Relaxed structures from a DFT study of interstitial Cu at the P core of the Lomer edge dislocation in InP (F-43m)

They can include metastable forms and reference structures, such as a clean host or a free molecule. Learned potentials proposed many of the starting structures, and made any amorphous part.

The defect in the dipole's cell (CuIn280P280, charge +1), relaxed in r2SCAN:
561
Lattice="20.6708 -20.9767 -2.0937 20.6722 20.9767 2.0832 0 0 16.707" pbc="T T T"
In 33.914 -6.658 -0.121
In 20.703 -18.755 -0.006
P 22.859 -17.255 -0.007
P 18.73 -17.201 -0.006
In 21.256 -12.769 -0.007
In 25.385 -12.804 -0.009
In 17.204 -12.637 -0.005
In 13.129 -12.436 -0.005
P 23.342 -11.258 -0.008
P 27.546 -11.349 -0.011
P 19.28 -11.195 -0.006
P 11.02 -11.086 -0.004
P 15.23 -11.088 -0.005
In 8.952 -6.909 -0.003
In 13.091 -6.908 -0.005
In 17.185 -6.825 -0.005
In 21.193 -6.735 -0.007
In 25.34 -6.735 -0.009
In 29.54 -6.664 -0.018
P 11.021 -5.526 -0.004
P 6.934 -5.425 -0.003
P 15.11 -5.426 -0.004
P 19.123 -5.22 -0.006
P 23.231 -5.218 -0.007
P 27.4 -5.169 -0.009
P 31.685 -5.078 0.045
P 36.012 -5.15 -0.023
In 9.655 -1.218 -0.004
In 12.393 -1.22 -0.004
In 1.572 -0.758 -0.002
In 5.727 -0.841 -0.003
In 16.318 -0.842 -0.006
In 20.473 -0.761 -0.007
In 24.679 -0.727 -0.009
In 38.707 -0.722 -0.011
In 28.955 -0.617 -0.02
In 34.429 -0.614 -0.014
P 20.232 -20.202 2.082
In 23.118 -15.781 2.081
In 18.999 -15.734 2.083
P 25.275 -14.309 2.081
P 21.108 -14.244 2.082
P 17.116 -14.072 2.083
In 23.351 -9.758 2.081
In 27.521 -9.809 2.08
In 11.02 -9.681 2.085
In 15.215 -9.684 2.083
In 19.29 -9.748 2.083
P 8.92 -8.315 2.085
P 13.119 -8.314 2.084
P 25.441 -8.252 2.08
P 17.269 -8.246 2.083
P 21.309 -8.212 2.082
P 29.605 -8.211 2.08
Cu 32.34 -6.196 2.079
In 11.021 -4.119 2.084
In 7.066 -4.009 2.085
In 14.978 -4.01 2.084
In 18.893 -3.759 2.082
In 23.007 -3.733 2.081
In 27.241 -3.661 2.08
In 36.126 -3.647 2.078
In 31.666 -3.36 2.079
P 9.071 -2.567 2.084
P 12.972 -2.569 2.085
P 5.256 -2.272 2.086
P 16.787 -2.272 2.083
P 20.878 -2.214 2.082
P 25.039 -2.198 2.081
P 38.339 -2.199 2.077
P 29.326 -2.082 2.08
P 34.031 -2.087 2.079
In 8.502 2.011 2.085
In 13.539 2.011 2.083
In 4.21 2.186 2.087
In 17.832 2.185 2.082
In 22.01 2.22 2.082
In 26.1 2.265 2.081
In 37.285 2.268 2.078
In 29.914 2.776 2.079
In 33.467 2.776 2.079
P 11.021 3.212 2.084
P 6.457 3.615 2.085
P 15.584 3.616 2.083
P 19.853 3.723 2.083
P 23.982 3.775 2.082
P 27.806 4.084 2.08
P 35.575 4.083 2.079
P 31.691 4.487 2.079
In 8.931 8.003 2.084
In 13.096 8.005 2.085
In 17.321 8.179 2.085
In 21.455 8.208 2.082
In 25.507 8.34 2.081
In 29.582 8.541 2.08
P 11.015 9.602 2.08
P 15.151 9.643 2.083
P 19.367 9.722 2.082
P 23.43 9.783 2.081
P 27.481 9.888 2.08
In 17.392 14.248 2.072
In 21.527 14.242 2.081
In 25.532 14.152 2.08
P 19.493 15.764 2.081
P 23.595 15.758 2.081
P 31.685 -5.078 4.113
In 20.702 -18.755 4.171
P 22.858 -17.255 4.17
P 18.728 -17.202 4.171
In 21.256 -12.769 4.171
In 25.385 -12.804 4.17
In 17.204 -12.637 4.172
In 13.129 -12.436 4.173
P 23.342 -11.258 4.17
P 27.547 -11.349 4.171
P 19.28 -11.195 4.171
P 11.02 -11.086 4.173
P 15.23 -11.088 4.172
In 8.952 -6.909 4.173
In 13.092 -6.908 4.172
In 17.185 -6.825 4.172
In 21.193 -6.735 4.17
In 25.341 -6.735 4.17
In 29.54 -6.664 4.177
P 11.021 -5.526 4.173
P 6.934 -5.425 4.173
P 15.11 -5.426 4.172
P 19.123 -5.22 4.171
P 23.231 -5.218 4.17
P 27.401 -5.169 4.169
P 36.012 -5.15 4.18
In 9.652 -1.219 4.173
In 12.389 -1.218 4.173
In 1.571 -0.758 4.176
In 5.725 -0.841 4.175
In 16.317 -0.842 4.171
In 20.472 -0.761 4.171
In 24.679 -0.727 4.171
In 38.706 -0.722 4.166
In 28.955 -0.617 4.18
In 34.429 -0.614 4.171
P 7.934 0.623 4.174
P 14.108 0.624 4.172
P 3.754 0.742 4.175
P 18.289 0.742 4.171
P 22.481 0.774 4.17
P 26.691 0.84 4.171
P 36.693 0.841 4.166
P 30.575 1.393 4.168
P 32.807 1.393 4.168
In 11.018 4.802 4.173
In 6.646 5.104 4.174
In 15.392 5.104 4.172
In 19.592 5.197 4.171
In 23.712 5.242 4.171
In 27.694 5.519 4.169
In 35.689 5.52 4.167
In 31.691 5.842 4.169
P 8.916 6.444 4.173
P 13.122 6.445 4.172
P 17.432 6.672 4.171
P 21.602 6.734 4.17
P 25.594 6.905 4.169
P 29.585 7.147 4.169
P 33.797 7.147 4.167
In 10.991 11.141 4.173
In 15.206 11.181 4.172
In 19.359 11.219 4.171
In 23.42 11.229 4.17
In 27.497 11.292 4.169
P 17.27 12.743 4.172
P 25.442 12.731 4.169
P 13.042 12.816 4.172
P 21.4 12.766 4.17
In 19.707 17.249 4.171
In 23.822 17.22 4.17
P 21.837 18.765 4.17
In 33.914 -6.658 4.279
P 29.368 -2.115 6.247
P 34.036 -2.103 6.248
P 20.234 -20.2 6.26
In 23.119 -15.78 6.258
In 18.999 -15.735 6.26
P 25.276 -14.308 6.259
P 21.108 -14.244 6.259
P 17.116 -14.072 6.26
In 23.355 -9.756 6.258
In 27.533 -9.8 6.259
In 11.021 -9.681 6.261
In 15.216 -9.684 6.26
In 19.292 -9.748 6.26
P 8.921 -8.314 6.262
P 13.12 -8.314 6.261
P 25.446 -8.251 6.259
P 17.271 -8.246 6.26
P 21.311 -8.213 6.259
P 29.613 -8.206 6.262
In 11.022 -4.119 6.261
In 7.066 -4.009 6.262
In 14.979 -4.01 6.261
In 18.895 -3.758 6.259
In 23.011 -3.733 6.259
In 27.255 -3.655 6.26
In 36.148 -3.638 6.275
In 31.714 -3.479 6.262
P 9.072 -2.568 6.262
P 12.972 -2.568 6.261
P 5.257 -2.272 6.263
P 16.788 -2.272 6.26
P 20.88 -2.215 6.259
P 25.045 -2.2 6.258
P 38.353 -2.192 6.258
In 8.502 2.011 6.263
In 13.54 2.011 6.261
In 4.21 2.186 6.264
In 17.832 2.185 6.259
In 22.01 2.22 6.259
In 26.1 2.263 6.262
In 37.284 2.265 6.258
In 29.915 2.775 6.259
In 33.468 2.776 6.258
P 11.021 3.212 6.262
P 6.457 3.615 6.263
P 15.585 3.616 6.26
P 19.853 3.723 6.259
P 23.983 3.774 6.259
P 27.807 4.083 6.258
P 35.576 4.083 6.256
P 31.691 4.486 6.257
In 8.931 8.003 6.263
In 13.096 8.005 6.26
In 17.321 8.179 6.257
In 21.455 8.208 6.259
In 25.507 8.34 6.258
In 29.582 8.541 6.257
P 11.015 9.602 6.266
P 15.151 9.643 6.261
P 19.367 9.722 6.261
P 23.43 9.783 6.258
P 27.481 9.888 6.258
In 17.392 14.248 6.272
In 21.527 14.243 6.26
In 25.532 14.152 6.257
P 19.494 15.765 6.261
P 23.595 15.758 6.259
In 20.704 -18.753 8.347
P 22.86 -17.254 8.347
P 18.727 -17.203 8.347
In 21.258 -12.768 8.347
In 25.389 -12.801 8.347
In 17.205 -12.637 8.348
In 13.13 -12.435 8.349
P 23.344 -11.257 8.347
P 27.551 -11.345 8.348
P 19.282 -11.195 8.348
P 11.021 -11.085 8.35
P 15.231 -11.088 8.348
In 13.092 -6.908 8.349
In 17.186 -6.825 8.348
In 21.197 -6.735 8.347
In 25.35 -6.731 8.347
In 29.573 -6.645 8.346
P 11.021 -5.526 8.35
P 15.111 -5.426 8.349
P 19.125 -5.221 8.347
P 23.235 -5.219 8.347
P 27.411 -5.169 8.346
P 35.978 -5.166 8.348
P 31.693 -5.055 8.336
In 9.655 -1.217 8.35
In 12.393 -1.22 8.35
In 16.319 -0.842 8.348
In 20.475 -0.761 8.347
In 24.684 -0.727 8.347
In 38.708 -0.719 8.347
In 28.971 -0.64 8.344
In 34.419 -0.631 8.348
P 14.109 0.623 8.349
P 18.291 0.742 8.347
P 22.484 0.773 8.346
P 26.702 0.831 8.344
P 36.687 0.835 8.342
P 30.576 1.385 8.344
P 32.809 1.388 8.343
In 11.019 4.805 8.35
In 15.392 5.106 8.348
In 19.592 5.198 8.346
In 23.713 5.24 8.348
In 27.695 5.518 8.346
In 35.689 5.519 8.344
In 31.692 5.841 8.346
P 13.123 6.448 8.35
P 17.432 6.673 8.346
P 21.603 6.733 8.347
P 25.595 6.905 8.346
P 29.586 7.147 8.346
P 33.797 7.147 8.345
In 23.423 11.229 8.347
In 27.499 11.293 8.346
P 25.444 12.732 8.346
P 21.404 12.765 8.348
In 23.824 17.22 8.348
P 21.84 18.765 8.348
In 8.952 -6.908 8.35
In 33.811 -6.633 8.363
P 6.933 -5.425 8.35
In 1.572 -0.758 8.353
In 5.727 -0.841 8.352
P 7.936 0.623 8.351
P 3.755 0.742 8.352
In 6.648 5.105 8.352
P 8.917 6.445 8.352
In 11.003 11.16 8.351
In 15.186 11.175 8.361
In 19.362 11.221 8.351
P 17.27 12.727 8.353
P 13.094 12.753 8.391
In 19.712 17.249 8.352
P 20.234 -20.2 10.435
In 23.12 -15.779 10.435
In 19 -15.735 10.435
P 25.277 -14.308 10.434
P 21.109 -14.244 10.435
P 17.117 -14.072 10.437
In 23.358 -9.755 10.434
In 27.541 -9.793 10.434
In 11.021 -9.681 10.438
In 15.216 -9.684 10.437
In 19.293 -9.748 10.436
P 8.921 -8.314 10.439
P 13.121 -8.314 10.437
P 25.449 -8.25 10.434
P 17.271 -8.246 10.437
P 21.312 -8.212 10.435
P 29.619 -8.198 10.433
In 11.022 -4.118 10.438
In 7.066 -4.009 10.439
In 14.979 -4.009 10.437
In 18.895 -3.758 10.436
In 23.012 -3.732 10.435
In 27.256 -3.654 10.434
In 36.133 -3.645 10.432
In 31.69 -3.494 10.433
P 9.072 -2.568 10.437
P 12.973 -2.569 10.439
P 5.257 -2.272 10.44
P 16.788 -2.272 10.437
P 20.88 -2.214 10.436
P 25.044 -2.2 10.435
P 38.345 -2.196 10.431
P 29.364 -2.11 10.433
P 34.022 -2.109 10.432
In 8.504 2.012 10.439
In 13.54 2.012 10.437
In 4.211 2.187 10.441
In 17.833 2.186 10.435
In 22.012 2.22 10.434
In 26.106 2.256 10.434
In 37.281 2.262 10.431
In 29.915 2.769 10.433
In 33.468 2.772 10.433
P 11.022 3.213 10.438
P 6.458 3.616 10.44
P 15.585 3.617 10.437
P 19.855 3.723 10.434
P 23.988 3.771 10.435
P 27.808 4.08 10.433
P 35.575 4.082 10.432
P 31.69 4.482 10.433
In 8.938 8.01 10.44
In 13.1 8.011 10.438
In 17.326 8.174 10.439
In 21.457 8.208 10.436
In 25.509 8.34 10.434
In 29.583 8.542 10.433
P 11.02 9.61 10.441
P 15.164 9.629 10.443
P 19.37 9.719 10.438
P 23.433 9.782 10.435
P 27.482 9.889 10.434
In 17.369 14.249 10.441
In 21.521 14.243 10.437
In 25.53 14.153 10.434
P 19.483 15.76 10.437
P 23.592 15.757 10.435
In 20.703 -18.755 12.524
P 22.859 -17.255 12.523
P 18.729 -17.202 12.524
In 21.258 -12.768 12.523
In 25.389 -12.801 12.522
In 17.205 -12.637 12.525
In 13.13 -12.436 12.525
P 23.344 -11.257 12.522
P 27.551 -11.345 12.52
P 19.281 -11.195 12.524
P 11.02 -11.086 12.526
P 15.231 -11.088 12.525
In 8.952 -6.908 12.527
In 13.092 -6.908 12.526
In 17.186 -6.825 12.525
In 21.197 -6.735 12.523
In 25.35 -6.731 12.522
In 29.573 -6.645 12.52
In 33.811 -6.633 12.501
P 11.021 -5.526 12.526
P 6.933 -5.426 12.527
P 15.111 -5.426 12.526
P 19.125 -5.221 12.524
P 23.235 -5.219 12.523
P 27.411 -5.169 12.521
P 35.978 -5.166 12.516
P 31.693 -5.055 12.53
In 9.652 -1.219 12.526
In 12.39 -1.217 12.526
In 1.572 -0.758 12.528
In 5.726 -0.841 12.528
In 16.318 -0.841 12.525
In 20.474 -0.761 12.524
In 24.683 -0.727 12.522
In 38.708 -0.719 12.515
In 28.971 -0.64 12.523
In 34.419 -0.631 12.516
P 7.935 0.624 12.527
P 14.109 0.624 12.525
P 3.755 0.742 12.528
P 18.29 0.743 12.524
P 22.484 0.774 12.523
P 26.702 0.831 12.525
P 36.687 0.835 12.52
P 30.576 1.385 12.522
P 32.809 1.388 12.522
In 11.02 4.806 12.526
In 6.649 5.107 12.528
In 15.392 5.106 12.525
In 19.595 5.195 12.524
In 23.715 5.24 12.522
In 27.696 5.518 12.521
In 35.689 5.519 12.52
In 31.692 5.841 12.519
P 8.918 6.446 12.527
P 13.123 6.448 12.526
P 17.437 6.667 12.525
P 21.605 6.732 12.523
P 25.596 6.904 12.522
P 29.586 7.147 12.521
P 33.798 7.147 12.52
In 11.017 11.175 12.526
In 15.175 11.185 12.526
In 19.359 11.222 12.525
In 23.423 11.229 12.523
In 27.499 11.293 12.522
P 17.268 12.726 12.525
P 25.444 12.732 12.522
P 13.095 12.774 12.526
P 21.404 12.765 12.524
In 19.707 17.248 12.524
In 23.822 17.22 12.524
P 21.838 18.764 12.524
P 20.232 -20.202 14.613
In 23.119 -15.78 14.611
In 19 -15.734 14.612
P 25.276 -14.309 14.609
P 21.109 -14.244 14.611
P 17.116 -14.072 14.613
In 23.355 -9.756 14.611
In 27.533 -9.8 14.608
In 11.021 -9.681 14.615
In 15.216 -9.684 14.613
In 19.292 -9.748 14.613
P 8.921 -8.314 14.615
P 13.12 -8.314 14.614
P 25.446 -8.252 14.609
P 17.27 -8.246 14.613
P 21.311 -8.213 14.612
P 29.613 -8.206 14.604
In 11.022 -4.119 14.615
In 7.067 -4.009 14.615
In 14.979 -4.009 14.614
In 18.895 -3.758 14.612
In 23.011 -3.733 14.611
In 27.255 -3.655 14.607
In 36.148 -3.638 14.589
In 31.714 -3.479 14.603
P 9.072 -2.568 14.615
P 12.973 -2.568 14.614
P 5.258 -2.272 14.616
P 16.788 -2.272 14.613
P 20.88 -2.214 14.612
P 25.045 -2.2 14.611
P 38.353 -2.192 14.604
P 29.368 -2.115 14.62
P 34.036 -2.103 14.616
In 8.503 2.012 14.616
In 13.54 2.012 14.614
In 4.211 2.186 14.617
In 17.832 2.186 14.612
In 22.01 2.22 14.612
In 26.101 2.263 14.607
In 37.284 2.265 14.604
In 29.915 2.775 14.607
In 33.468 2.776 14.607
P 11.021 3.213 14.615
P 6.457 3.615 14.615
P 15.585 3.617 14.614
P 19.854 3.723 14.614
P 23.983 3.774 14.611
P 27.807 4.082 14.609
P 35.576 4.083 14.609
P 31.691 4.486 14.608
In 8.938 8.01 14.614
In 13.1 8.011 14.614
In 17.326 8.174 14.611
In 21.458 8.207 14.611
In 25.509 8.339 14.61
In 29.584 8.541 14.609
P 11.02 9.61 14.612
P 15.164 9.629 14.609
P 19.371 9.719 14.612
P 23.433 9.782 14.611
P 27.482 9.888 14.61
In 17.369 14.249 14.609
In 21.521 14.243 14.611
In 25.53 14.153 14.611
P 19.483 15.76 14.612
P 23.592 15.757 14.612
P 7.936 0.623 16.704
P 14.108 0.624 16.702
P 3.754 0.742 16.705
P 18.289 0.742 16.701
P 22.482 0.774 16.7
P 26.691 0.84 16.698
P 36.693 0.841 16.696
P 30.575 1.393 16.698
P 32.807 1.393 16.697
In 11.019 4.805 16.703
In 6.648 5.105 16.703
In 15.391 5.106 16.702
In 19.591 5.198 16.702
In 23.712 5.242 16.7
In 27.694 5.519 16.698
In 35.689 5.52 16.697
In 31.691 5.842 16.697
P 8.917 6.445 16.701
P 13.123 6.448 16.702
P 17.432 6.673 16.704
P 21.603 6.733 16.701
P 25.595 6.905 16.699
P 29.586 7.147 16.698
P 33.797 7.147 16.697
In 11.003 11.16 16.702
In 15.186 11.175 16.691
In 19.362 11.221 16.698
In 23.423 11.229 16.699
In 27.499 11.292 16.699
P 17.27 12.727 16.697
P 25.444 12.731 16.699
P 13.094 12.753 16.661
P 21.404 12.765 16.7
In 19.712 17.249 16.696
In 23.824 17.22 16.699
P 21.84 18.765 16.7
